Compound, Symmetry, System, Method, Calculated band gap [eV]
ordered ScAl₀.₅Ga₀.₅WO₆, No. 147, -, LDA, 2.16
In4AlN5, Imm2, +2.4% uniaxial strain along [010], r²SCAN, 0.35
CaSn₂Se₃, No. 164, -, SCAN+rVV10, 0.49
CaMnS₂O₈, No. 12, -, r²SCAN0, 7.37
NiPtF₆, No. 148, -, HSEsol, 4.38
Rb₂ZnO₂, No. 139, -, DD-r²SCANH, 5.02
LuSc₃N₄, No. 215, -, r²SCAN+rVV10, 2.64
ordered Mg₀.₅Zn₀.₅S, No. 156, -, HSE06, 3.55